anti-Th3P4-type La4Sb3, r2SCAN-relaxed structure
functional: r²SCAN + SOC + Boltzmann transport with a constant mean free path
remark: not checked against measurements; without dispersion, so weakly bound layers or chains may lie too far apart
transverse orbital magnetoresistance Δρ/ρ (averaged over three axes, with field times mean free path at 100 T nm): 2.0 %
transverse orbital magnetoresistance Δρ/ρ (averaged over three axes, with field times mean free path at 1000 T nm): 60 %
longitudinal orbital magnetoresistance Δρ/ρ (averaged over three axes, with field times mean free path at 100 T nm): 1.0 %
longitudinal orbital magnetoresistance Δρ/ρ (averaged over three axes, with field times mean free path at 1000 T nm): 11 %

clean Co(0001) surface, tricarbonyl(trimethylenemethane)ruthenium adsorbed, in-plane cell area 0.84 nm², pressure of the gas 10 Pa
functional: transition-state theory on rev-vdW-DF2//r²SCAN+rVV10
remark: this method missed its lab check on desorption; the adsorbed molecule has a nearly broken bond
log10 of the equilibrium fractional coverage by the intact molecule, ignoring reactions (250 °C): 0.0

gas-phase reaction ZrCpBr3 → ZrCpBr2 + Br
functional: a collision-limit estimate on ωB97M(2)//PBE0-D3(BJ)
remark: not checked against measurements
log10 of an upper bound on the high-pressure rate constant in s⁻¹ (200 °C): -25.3
log10 of an upper bound on the high-pressure rate constant in s⁻¹ (300 °C): -17.7
log10 of an upper bound on the high-pressure rate constant in s⁻¹ (400 °C): -12.4

clean InP(110), reaction Zn(CH3)2(g) → ZnCH3* + CH3* (dissociative adsorption; ZnCH3 goes to the P atom and CH3 to the In atom) at two top atoms that surface each other across a trough (bare In and bare P), 1.47 nm² cell
functional: transition-state theory on ωB97M-V//r²SCAN+rVV10
remark: r2SCAN+rVV10 missed its lab check on barriers
log10 of the rate constant of crossing the barrier in s⁻¹ (from the adsorbed state, 400 °C): 10.8
log10 of the rate constant of crossing the barrier in s⁻¹ (from the adsorbed state, 550 °C): 11.3
log10 of the rate constant of crossing the barrier in s⁻¹ (from the adsorbed state, 700 °C): 11.6

amorphous SiO2 film surface with an areal OH density of 4.1/nm², reaction O-H* + Ru(cymene)(chd) → O-Ru(chd)(cymene·H)* (Ru(cymene)(chd) = (1,3-cyclohexadiene)(p-cymene)ruthenium) at a full inhibitor layer of bis(dimethylamino)dimethylsilane (bound by SiMe2(NMe2)2 + H* → SiC4H12N* + C2H7N; 2.1 per nm²), less one molecule per cell,, cell footprint 1.45 nm²
functional: optB88-vdW//r²SCAN+rVV10
remark: not checked against measurements; one patch of a glass that a learned potential made; the reference layer relaxed to a lower form; the slab has a lower form
transition-state energy (relative to the separated reactants): 0.55 eV
activation barrier (from the adsorbed state): 1.85 eV
shift of the transition-state energy by the inhibitor (inhibited less uninhibited surface, each at its best site): 0.62 eV
reaction energy (from the separated reactants to the adsorbed products): -0.21 eV

polar orthorhombic (space group No. 29) ZrO2 co-substituted with Al (6.25% of cation sites) and Ga (6.25% of cation sites) plus compensating O-site vacancies (3.12% of O sites), relaxed lattice parameters and positions (zero stress), one Zr28Al2Ga2O62 SQS, no configurational averaging
functional: r²SCAN+rVV10
remark: not checked against measurements; the polar phase is strongly distorted
mean optical permittivity: 4.82

HCl adsorbed on Ni-terminated δ-Ni2Si(100) (axes b < a < c)
functional: r²SCAN+rVV10//rev-vdW-DF2
remark: the same calculation in rev-vdW-DF2 missed its lab check on binding energies; some starts fell apart, so it may be short-lived
harmonic free energy of adsorption at 10 Pa (200 °C): 0.39 eV
harmonic free energy of adsorption at 10 Pa (300 °C): 0.59 eV
harmonic free energy of adsorption at 10 Pa (400 °C): 0.78 eV

gas-phase reaction Hf(N(CH3)2)3Cp + HOSiH2OSiH2OH → Hf(OSiH2OSiH2OH)(N(CH3)2)2Cp + HN(CH3)2, second reactant: a molecular model of a pair of neighbouring silanols; surface modeled: silica
functional: transition-state theory with Eckart tunneling on ωB97M-V//ωB97X-D3(BJ)
remark: not checked against measurements; a proton relay through the neighboring OH wasn't searched, and can be far lower; overstated, as the saddle lies below the reactants
log10 of the reaction probability per collision (100 °C, high-pressure limit): -2.2
log10 of the reaction probability per collision (200 °C, high-pressure limit): -3.6
log10 of the reaction probability per collision (300 °C, high-pressure limit): -4.6
log10 of the reaction probability per collision (400 °C, high-pressure limit): -5.2